When a neutral O vacancy in Li3ScHfO5 in Cm is calculated with r²SCAN, the total magnetic moment change ΔM upon vacancy formation is 0.00 μ_B.
When a neutral O vacancy in GaTaO4 in I41md is calculated with r²SCAN, the total magnetic moment change ΔM upon vacancy formation is 0.00 μ_B.
We ran r²SCAN on a neutral S vacancy in CaMgMo6S8 in P1 and found that its total magnetic moment change ΔM upon vacancy formation is 0.00 μ_B.
We ran r²SCAN on v_{O}^{0} in Lu3HfV4O12 in P21/m and found that its total magnetic moment change ΔM upon vacancy formation is 0.21 μ_B.
We ran r²SCAN on V_{O}^{0} in CaY7Si3O16(AsO4) in P1 and found that its total magnetic moment change ΔM upon vacancy formation is 0.00 μ_B.
When V_{O}^{0} in TlNbO4 in P2/c is calculated with HSE06, the total magnetic moment change ΔM upon vacancy formation is 0.00 μ_B.
When a neutral N vacancy in CaGaN in P4/nmm is calculated with r²SCAN, the total magnetic moment change ΔM upon vacancy formation is 0.00 μ_B.
When V_{O}^{0} in Sr2CuPaO6 in P21/c is calculated with r²SCAN, the total magnetic moment change ΔM upon vacancy formation is 1.99 μ_B.
When V_{Se}^{0} in Lu2CdSe4 in Pnma is calculated with r²SCAN+rVV10, the total magnetic moment change ΔM upon vacancy formation is 0.00 μ_B.
We ran r²SCAN+rVV10 on a neutral S vacancy in Ba8Fe3GaS16 in Pm and found that its total magnetic moment change ΔM upon vacancy formation is -0.87 μ_B.
We ran r²SCAN on V_{Se}^{0} in Cs3WAsSe3 in Pnma and found that its total magnetic moment change ΔM upon vacancy formation is 0.00 μ_B.
We ran r²SCAN on V_{Mn}^{0} in La3MnSi5 in P-62m and found that its total magnetic moment change ΔM upon vacancy formation is -2.95 μ_B.
We ran r²SCAN on V_{S}^{0} in Co2MnFeS4 in I-4 and found that its total magnetic moment change ΔM upon vacancy formation is 0.00 μ_B.
We ran r²SCAN on V_{Sc}^{0} in ScPt3 in R-3m and found that its total magnetic moment change ΔM upon vacancy formation is 0.00 μ_B.
We ran r²SCAN on a neutral Te vacancy in Cr2Te4O11 in P21/c and found that its total magnetic moment change ΔM upon vacancy formation is 0.00 μ_B.
We ran r²SCAN+rVV10 on V_{S}^{0} in CdIn4Sb4S in R3m and found that its total magnetic moment change ΔM upon vacancy formation is 0.00 μ_B.